Simulation summary

amorphous 2:3:1 indium-gallium-zinc oxide, O atom (bonded to 1 In and 2 Ga; 3.82 Å from the defect) at an O vacancy (charge +2; the missing O was bonded to 2 In, 1 Ga and 1 Zn; nearest metals In at 2.0 Å, Zn at 2.0 Å, In at 2.4 Å, Ga at 2.6 Å and Ga at 3.6 Å) by DFT (r2SCAN) (remark: such values missed their lab check; a learned potential made the glass) → electric quadrupole coupling constant C_Q of the O-17 nucleus 5.07 MHz, quadrupolar asymmetry parameter ηQ 0.28
amorphous Ga-Zn oxide (Ga:Zn = 1:2), O atom (bonded to 1 Ga and 3 Zn at 1.88 to 2.15 Å) (the higher in coupling of 2 such), defect-free, quenched sample 3 by r²SCAN with semicore states (remark: such values missed their lab check; a learned potential made the glass) → electric quadrupole coupling constant C_Q of the O-17 nucleus -2.17 MHz
amorphous In-Ga-O with In:Ga = 1:5, O atom (bonded to 3 Ga; 3.19 Å from the defect) at an O vacancy with two H 4.0 and 5.8 Å away (charge +2; as one H on metal and a hydroxyl; the missing O was bonded to 3 Ga; the metals nearest to the vacant site are Ga at 2.1 Å, Ga at 2.2 Å, Ga at 2.6 Å, Ga at 2.8 Å and Ga at 3.0 Å) by HSE06 on r²SCAN geometries (remark: such values missed their lab check; a learned potential made the glass; includes a lasting rearrangement of the glass) → electric quadrupole coupling constant C_Q of the O-17 nucleus 6.68 MHz
amorphous Ga2O3, O atom (bonded to 3 Ga; 3.53 Å from the defect) at interstitial H (charge +1; as a hydroxyl; nearest metals Ga at 2.4 Å, Ga at 2.7 Å, Ga at 3.1 Å, Ga at 3.3 Å and Ga at 3.3 Å) by LAK on r²SCAN geometries (remark: such values missed their lab check; a learned potential made the glass) → electric quadrupole coupling constant C_Q of the O-17 nucleus 6.11 MHz
amorphous In-Ga-Zn oxide (In:Ga:Zn = 1:3:6), O atom (bonded to 1 In, 1 Ga and 2 Zn; 3.20 Å from the defect) at interstitial H (charge -1; as H on metal; nearest metals Zn at 1.6 Å, In at 2.2 Å, Zn at 2.6 Å, Ga at 2.7 Å and Ga at 3.1 Å) by HSE06 on r²SCAN geometries (remark: such values missed their lab check; a learned potential made the glass; usually not the lowest form at this charge; includes a lasting rearrangement of the glass) → electric quadrupole coupling constant C_Q of the O-17 nucleus 3.48 MHz
amorphous Ga-Zn-O with Ga:Zn = 2:1, O atom (bonded to 3 Ga; 3.73 Å from the defect) at an O vacancy holding one H (charge +1; as H on metal; the missing O was bonded to 2 Ga and 1 Zn; nearest metals Zn at 1.7 Å, Ga at 1.8 Å, Ga at 3.1 Å, Ga at 3.3 Å and Ga at 3.3 Å) by LAK on r²SCAN geometries (remark: such values missed their lab check; a learned potential made the glass) → electric quadrupole coupling constant C_Q of the O-17 nucleus 3.72 MHz
amorphous In-Zn-O with In:Zn = 2:1, O atom (bonded to 3 In; 3.07 Å from the defect) at an O vacancy (charge +2; the missing O was bonded to 3 In and 1 Zn; nearest metals Zn at 2.1 Å, In at 2.4 Å, In at 2.5 Å, In at 3.0 Å and Zn at 3.7 Å) by HSE06 on r²SCAN geometries (remark: such values missed their lab check; a learned potential made the glass; includes a lasting rearrangement of the glass) → electric quadrupole coupling constant C_Q of the O-17 nucleus 3.94 MHz
In2O3 with an amorphous structure, O atom (bonded to 4 In at 2.15 to 2.42 Å), defect-free, quenched sample 6 by LAK on r²SCAN geometries (remark: such values missed their lab check; a learned potential made the glass) → electric quadrupole coupling constant C_Q of the O-17 nucleus 3.93 MHz
a-InGaZnO4 (cooling rate 3 K/ps), O atom (bonded to 1 In, 1 Ga and 1 Zn at 1.81 to 2.03 Å), defect-free, quenched sample 6 by r²SCAN with semicore states (remark: such values missed their lab check; a learned potential made the glass) → electric quadrupole coupling constant C_Q of the O-17 nucleus 4.89 MHz
amorphous Ga-Zn oxide (Ga:Zn = 1:1), O atom (bonded to 1 Ga and 3 Zn; 3.25 Å from the defect) at an O vacancy holding one H (charge +1; as H on metal; the missing O was bonded to 2 Ga and 1 Zn; nearest metals Zn at 1.9 Å, Ga at 2.0 Å, Ga at 3.1 Å, Zn at 3.3 Å and Zn at 3.5 Å) by LAK on r²SCAN geometries (remark: such values missed their lab check; a learned potential made the glass) → electric quadrupole coupling constant C_Q of the O-17 nucleus 2.45 MHz
amorphous In-Zn-O with In:Zn = 1:2, O atom (bonded to 2 In and 2 Zn; 3.54 Å from the defect) at interstitial H (charge -1; as a hydroxyl; nearest metals Zn at 2.3 Å, Zn at 2.5 Å, In at 2.6 Å, In at 2.6 Å and In at 2.8 Å) by HSE06 on r²SCAN geometries (remark: such values missed their lab check; a learned potential made the glass; it may ionize in a larger cell; metals trap two of the electrons, and in HSE06 such forms are almost never as stable as charge +1; includes a lasting rearrangement of the glass) → electric quadrupole coupling constant C_Q of the O-17 nucleus 3.36 MHz
amorphous 2:1:3 indium-gallium-zinc oxide, O atom (neighbours In at 2.05 Å (which has 5 O), In at 2.09 Å (6 O), In at 2.11 Å (6 O); 2.95 Å from the defect) at interstitial H (charge -1; as H on metal; nearest metals Zn at 1.7 Å, In at 1.9 Å, Zn at 2.9 Å, Zn at 3.4 Å and Ga at 3.5 Å) by LAK on r²SCAN geometries (remark: such values missed their lab check; a learned potential made the glass; usually not the lowest form at this charge; includes a lasting rearrangement of the glass) → electric quadrupole coupling constant C_Q of the O-17 nucleus 4.01 MHz, quadrupolar asymmetry parameter ηQ 0.39
amorphous In-Ga-O with In:Ga = 1:2, O atom (bonded to 3 Ga; 3.14 Å from the defect) at an O vacancy (charge +2; the missing O was bonded to 3 Ga; nearest metals Ga at 2.2 Å, Ga at 2.6 Å, Ga at 2.6 Å, Ga at 3.1 Å and Ga at 3.2 Å) by HSE06 on r²SCAN geometries (remark: such values missed their lab check; a learned potential made the glass; includes a lasting rearrangement of the glass) → electric quadrupole coupling constant C_Q of the O-17 nucleus 5.55 MHz
amorphous 1:2:1 indium-gallium-zinc oxide, O atom (bonded to 1 Ga and 2 Zn; 3.04 Å from the defect) at an O vacancy holding one H (charge +1; as H on metal; the missing O was bonded to 1 In and 2 Ga; nearest metals Ga at 1.7 Å, In at 2.7 Å, Ga at 2.9 Å, Ga at 3.0 Å and Zn at 3.1 Å) by HSE06 on r²SCAN geometries (remark: such values missed their lab check; a learned potential made the glass) → electric quadrupole coupling constant C_Q of the O-17 nucleus 5.18 MHz
amorphous In-Ga oxide (In:Ga = 2:1), O atom (bonded to 2 In and 1 Ga; 3.43 Å from the defect) at interstitial H (charge +1; as a hydroxyl; nearest metals In at 2.5 Å, In at 2.6 Å, Ga at 2.6 Å, In at 3.0 Å and In at 3.3 Å) by LAK on r²SCAN geometries (remark: such values missed their lab check; a learned potential made the glass) → electric quadrupole coupling constant C_Q of the O-17 nucleus 4.96 MHz
amorphous In-Ga-O with In:Ga = 3:1, O atom (bonded to 2 In and 1 Ga; 3.75 Å from the defect) at interstitial H (charge -1; as H on metal; nearest metals In at 2.0 Å, In at 2.1 Å, In at 2.1 Å, In at 2.4 Å and In at 4.0 Å) by DFT (r2SCAN) (remark: such values missed their lab check; a learned potential made the glass; usually not the lowest form at this charge) → electric quadrupole coupling constant C_Q of the O-17 nucleus 5.36 MHz, quadrupolar asymmetry parameter ηQ 0.41
amorphous 5:1:3 indium-gallium-zinc oxide, O atom (bonded to 1 In, 1 Ga and 1 Zn at 1.82 to 2.17 Å) (the lower in coupling of 2 such), defect-free, quenched sample 6 by LAK on r²SCAN geometries (remark: such values missed their lab check; a learned potential made the glass) → electric quadrupole coupling constant C_Q of the O-17 nucleus 5.12 MHz
amorphous Ga-Zn-O with Ga:Zn = 5:1, O atom (bonded to 2 Ga and 1 Zn; 2.88 Å from the defect) at an O vacancy holding two H (charge 0; as two H on metals; the missing O was bonded to 3 Ga; nearest metals Ga at 1.8 Å, Ga at 2.1 Å, Ga at 2.2 Å, Ga at 3.1 Å and Zn at 3.4 Å) by DFT (r2SCAN) (remark: such values missed their lab check; a learned potential made the glass) → electric quadrupole coupling constant C_Q of the O-17 nucleus 5.33 MHz, quadrupolar asymmetry parameter ηQ 0.61
amorphous In-Zn oxide (In:Zn = 5:1), O atom (bonded to 2 In and 1 Zn at 2.07 to 2.10 Å), defect-free, quenched sample 3 by r²SCAN with semicore states (remark: such values missed their lab check; a learned potential made the glass) → electric quadrupole coupling constant C_Q of the O-17 nucleus -4.11 MHz
amorphous In-Zn-O with In:Zn = 1:3, O atom (bonded to 4 Zn at 1.88 to 1.99 Å) (the higher in coupling of 2 such), defect-free, quenched sample 6 by r²SCAN with semicore states (remark: such values missed their lab check; a learned potential made the glass; the sign means little, as η is near 1) → electric quadrupole coupling constant C_Q of the O-17 nucleus 1.93 MHz
amorphous 2:1:2 indium-gallium-zinc oxide, O atom (bonded to 1 In and 2 Zn; 3.03 Å from the defect) at an O vacancy holding two H (charge 0; as two H on metals; the missing O was bonded to 2 In and 1 Zn; nearest metals Zn at 2.0 Å, In at 2.1 Å, Zn at 2.9 Å, In at 3.1 Å and Zn at 3.4 Å) by DFT (r2SCAN) (remark: such values missed their lab check; a learned potential made the glass; includes a lasting rearrangement of the glass) → electric quadrupole coupling constant C_Q of the O-17 nucleus 5.40 MHz, quadrupolar asymmetry parameter ηQ 0.26
amorphous 4:1:1 indium-gallium-zinc oxide, O atom (bonded to 3 In; 3.45 Å from the defect) at an O vacancy holding one H (charge -1; as H on metal; the missing O was bonded to 4 In; nearest metals In at 1.6 Å, In at 2.0 Å, In at 2.3 Å, In at 2.7 Å and In at 3.8 Å) by HSE06 on r²SCAN geometries (remark: such values missed their lab check; a learned potential made the glass; it may ionize in a larger cell; metals trap two of the electrons, and in HSE06 such forms are almost never as stable as charge +1) → electric quadrupole coupling constant C_Q of the O-17 nucleus 5.14 MHz
amorphous In-Ga-Zn oxide (In:Ga:Zn = 3:1:1), O atom (bonded to 1 In and 2 Zn; 3.06 Å from the defect) at an O vacancy (charge +2; the missing O was bonded to 2 In and 2 Zn; nearest metals Zn at 2.1 Å, In at 2.2 Å, In at 2.4 Å, Zn at 3.1 Å and In at 3.8 Å) by LAK on r²SCAN geometries (remark: such values missed their lab check; a learned potential made the glass) → electric quadrupole coupling constant C_Q of the O-17 nucleus 4.37 MHz
amorphous In-Zn-O with In:Zn = 1:5, O atom (bonded to 1 In and 3 Zn; 2.65 Å from the defect) at an O vacancy holding one H (charge -1; as H on metal; the missing O was bonded to 1 In and 3 Zn; nearest metals Zn at 1.8 Å, Zn at 2.0 Å, Zn at 2.2 Å, In at 2.7 Å and Zn at 3.0 Å) by LAK on r²SCAN geometries (remark: such values missed their lab check; a learned potential made the glass; it may ionize in a larger cell; metals trap two of the electrons, and in HSE06 such forms are almost never as stable as charge +1; includes a lasting rearrangement of the glass) → electric quadrupole coupling constant C_Q of the O-17 nucleus 1.17 MHz
amorphous 3:2:1 indium-gallium-zinc oxide, O atom (bonded to 3 Ga; to 1 In and 2 Ga without the defect; 1.95 Å from the defect) at interstitial H (charge -1; as a hydroxyl; nearest metals Ga at 2.4 Å, Ga at 2.5 Å, In at 2.6 Å, In at 2.9 Å and Ga at 3.3 Å) by HSE06 on r²SCAN geometries (remark: such values missed their lab check; a learned potential made the glass; metals trap two of the electrons, and in HSE06 such forms are almost never as stable as charge +1) → electric quadrupole coupling constant C_Q of the O-17 nucleus 3.89 MHz
amorphous Ga-Zn-O with Ga:Zn = 1:5, O atom (bonded to 1 Ga and 3 Zn; 3.97 Å from the defect) at an O vacancy with one H 2.3 Å away (charge -1; as H on metal; the missing O was bonded to 1 Ga and 3 Zn; the metals nearest to the vacant site are Zn at 1.3 Å, Ga at 1.5 Å, Zn at 2.0 Å, Zn at 2.4 Å and Zn at 3.5 Å) by HSE06 on r²SCAN geometries (remark: such values missed their lab check; a learned potential made the glass; metals trap two of the electrons, and in HSE06 such forms are almost never as stable as charge +1) → electric quadrupole coupling constant C_Q of the O-17 nucleus 4.89 MHz
amorphous In-Ga-Zn oxide (In:Ga:Zn = 1:4:1), O atom (bonded to 3 Ga; 2.37 Å from the defect) at an O vacancy holding two H (charge +2; as one H on metal and a hydroxyl; the missing O was bonded to 1 In, 1 Ga and 2 Zn; nearest metals Zn at 1.9 Å, Zn at 2.0 Å, Ga at 2.2 Å, In at 2.4 Å and Ga at 3.5 Å) by DFT (r2SCAN) (remark: such values missed their lab check; a learned potential made the glass; the structure isn't a minimum in HSE06) → electric quadrupole coupling constant C_Q of the O-17 nucleus 6.13 MHz, quadrupolar asymmetry parameter ηQ 0.57
amorphous In-Ga-Zn oxide (In:Ga:Zn = 1:1:2), O atom (bonded to 2 Ga and 1 Zn; 3.14 Å from the defect) at an O vacancy holding one H (charge -1; as H on metal; the missing O was bonded to 2 Ga and 1 Zn; nearest metals Ga at 1.5 Å, Ga at 1.7 Å, Zn at 2.1 Å, Zn at 3.2 Å and Zn at 3.4 Å) by DFT (r2SCAN) (remark: such values missed their lab check; a learned potential made the glass; metals trap two of the electrons, and in HSE06 such forms are almost never as stable as charge +1) → electric quadrupole coupling constant C_Q of the O-17 nucleus 5.01 MHz, quadrupolar asymmetry parameter ηQ 0.62
amorphous 5:1:6 indium-gallium-zinc oxide, O atom (bonded to 3 In and 1 Zn; 3.72 Å from the defect) at an O vacancy (charge +2; the missing O was bonded to 1 In, 1 Ga and 2 Zn; nearest metals Zn at 1.9 Å, Zn at 2.2 Å, Ga at 2.4 Å, In at 2.6 Å and Zn at 3.1 Å) by LAK on r²SCAN geometries (remark: such values missed their lab check; a learned potential made the glass) → electric quadrupole coupling constant C_Q of the O-17 nucleus 2.15 MHz
amorphous 1:1:4 indium-gallium-zinc oxide, O atom (bonded to 2 In and 2 Zn; 3.60 Å from the defect) at interstitial H (charge -1; as H on metal; nearest metals Zn at 1.9 Å, In at 1.9 Å, Zn at 2.2 Å, Zn at 2.5 Å and Zn at 3.2 Å) by DFT (r2SCAN) (remark: such values missed their lab check; a learned potential made the glass; usually not the lowest form at this charge; includes a lasting rearrangement of the glass) → electric quadrupole coupling constant C_Q of the O-17 nucleus -3.24 MHz, quadrupolar asymmetry parameter ηQ 0.57